First-principles data

crystal, symmetry, system, lab value, method, calculated band-gap energy [eV]
YAlSi, P-62m, -, -, AM05, 0.00
MnAlPb, Pnma, -, -, SCAN, 0.00
ZnS, P63mc, "+3% biaxial strain in the (0001) plane, other dimensions held", "unstrained ZnS (zincblende, F-43m): band gap 3.68 eV (300 K)", PBEsol0, 3.53
wurtzite ZnSe, P6_3mc, "(11-20) in-plane biaxial strain of +2%, no out-of-plane cell relaxation", "unstrained ZnSe (wurtzite, P63mc): band gap 2.83 eV", GW (G0W0@HSE06), 2.70
ordered Cu2HgSi0.5Ge0.5S4, Pm, uniaxial strain ∥ [100]: +1%, -, GGA-PBEsol, 0.28
Ba3GeO5, P-43m, -, -, r²SCAN, 2.91
HfPtPdCu, I-4m2, +2.4% (001) biaxial strain, -, r²SCAN+SOC, 0.00
ScIrGa2, Cmcm, uniaxial strain ∥ [010]: +1.5%, -, GGA-PBEsol, 0.00